## Si dangling bond (backed by two C and one N) with added H near the interface of nitrided SiO2 on 4H-SiC(11-20), 0.7 Å into the 4H-SiC from interface 2
HSE06 results
remark: one site in one model; shallow levels aren't counted; a lower structure may be missing
stable charge state across the 4H-SiC band gap: 0.00 e